First-principles data

With PET-MAD-S 1.6 (machine-learned potential), we obtain for Ga4InNAs4 in R3m, rhombohedral an elastic tensor component C44 of 35.43 GPa, an isotropic Poisson ratio (VRH) of 0.257, a calculated Vickers hardness (empirical relation) of 6.310 GPa, a polycrystalline longitudinal sound velocity of 4.802 km s⁻¹, a speed of sound (shear waves, polycrystal) of 2.748 km s⁻¹ and an elastic-constant Debye temperature TD of 328.3 K.
Calculations on AuRb2I in R-3m, rhombohedral with SevenNet-l3i5 (machine-learned potential) yield an elastic tensor component C44 of 6.39 GPa, an isotropic Poisson ratio (VRH) of 0.359, a polycrystalline longitudinal sound velocity of 1.827 km s⁻¹, a speed of sound (shear waves, polycrystal) of 0.857 km s⁻¹ and an elastic-constant Debye temperature TD of 78.66 K.